{"compound": "Al/Ru-terminated RuAl(110) with one Al atom 4.2 Å below the surface replaced by W", "method": "rev-vdW-DF2", "height of the tungsten atom over the uppermost atoms of the pristine surface [Å]": -4.21, "W displacement from the ideal lattice site [Å]": 0.01, "shortest W–Ru distance [Å]": 2.60, "shortest W–Al distance [Å]": 3.00, "Bader charge of the tungsten atom [e]": 0.79, "max. host atom displacement [Å]": 0.07}
{"compound": "Ru (ruthenium)", "space_group": "P6_3/mmc, No. 194", "system": "single vacancy (v_Ru)", "method": "r²SCAN", "remark": "this method missed its lab check on diffusion in compounds, but not in pure metals", "activation energy for migration within the ab plane [eV]": 2.39, "Q⊥c (formation plus migration) [eV]": 5.27, "migration energy along the c axis [eV]": 2.39, "diffusion activation energy Q along the c axis, E_f + Em [eV]": 5.27}
{"compound": "Ru2Si", "space_group": "Pnma", "system": "interstitial Si", "method": "PBEsol", "remark": "not checked against measurements", "defect formation energy (effective), E_f^eff, for the on-stoichiometry crystal at 300 °C [eV]": 3.13}
{"compound": "low-density amorphous InGaZnO4 (5.24 g/cm³)", "system": "Ga atom (neighbours O at 1.81, 1.82 and 1.82 Å; H at 1.72 Å; nearest metal Ga at 3.22 Å; 1.72 Å from the defect) at an O vacancy holding two H (charge +2; as one H on metal and a hydroxyl; the missing O was bonded to 2 Ga and 2 Zn; nearest metals Ga at 1.8 Å, Ga at 1.9 Å, Zn at 2.6 Å, Zn at 3.4 Å and Zn at 3.6 Å)", "method": "HSE06 on r²SCAN geometries", "remark": "such values missed their lab check; a learned potential made the glass; includes a lasting rearrangement of the glass", "⁷¹Ga QCC (C_Q) [MHz]": 22.7, "ηQ": 0.82}
{"compound": "hydroxylated m-ZrO2(-111), bridging OH coverage 4.5 nm⁻²", "system": "MoO2Cl2 adsorbed on a full inhibitor layer of butylphosphonic acid (bound by BuPO3H2 + OH* → PC4H10O3* + H2O; 4.5 per nm²), less one molecule per cell,, 1.33 nm² cell, gas at 10 Pa", "method": "transition-state theory on rev-vdW-DF2//r²SCAN+rVV10", "remark": "not checked against measurements; the reference layer relaxed to a lower form; with estimated vibrations", "log10 of the equilibrium site occupancy (fraction of sites) by the intact molecule at 400 °C, neglecting reactions": -11.1}
{"compound": "benzotriazole adsorbed on fluorinated monoclinic HfO2(-111), with 18.3 F per nm²", "system": "coverage 0.76 per nm², intact", "method": "r²SCAN+rVV10", "remark": "the surface is metastable, as it has a lower form; a bond of the surface opens", "net atoms-in-molecules (Bader) charge on the adsorbate [e]": 0.21, "change in vacuum level on adsorption [eV]": -1.54}
{"compound": "antipolar orthorhombic (Pbca) HfO2 with Si on 12.5% of the cation sites, with the dopants clustered on neighbouring sites", "system": "stress-free, Hf28Si4O64 cell", "method": "r²SCAN+rVV10", "volume per cation [Å^3]": 32.16}
{"compound": "gas-phase dissociative ionization e⁻ + ZnEt(SH) → Zn(SH)⁺ + C2H5 + 2 e⁻", "method": "r²SCAN-D4//ωB97X-D3(BJ)", "remark": "not checked against measurements", "thermochemical reaction threshold ΔE(0 K) [eV]": 10.99}